Compound, Case, Theory, Remark, Stable charge state across the SnO band gap [e]
an O vacancy near the interface of amorphous Al2O3 on SnO(001), "0.8 Å into the amorphous Al2O3 from interface 2, at a site bonded to 2 Al", r2SCAN+rVV10, one site in one model; shallow levels aren't counted, 0.00